| Compound | Symmetry | Method | Barrier to splitting gaseous H2O by a learned potential, which relaxed the structures [eV] | Barrier to splitting adsorbed H2O by a learned potential, which relaxed the structures [eV] |
|---|---|---|---|---|
| Pt9Au (001) surface | C2/m | PET-MAD (on structures that it relaxed, not DFT) | 0.17 | 0.75 |
| RuRhP (210) surface | Pnma | PET-MAD (on structures that it relaxed, not DFT) | 0.00 | 0.69 |